Task: estimate the LDA on PBEsol geometries result for argon atoms randomly occupying cobalt lattice sites in CoSi2 (Fm-3m, No. 225) (9% of Co sites, equivalent to 2.9 per 100 total lattice sites) (remark: many defects may have changed form on relaxing).
Answer: density of states at the Fermi level 0.27 states/(eV atom)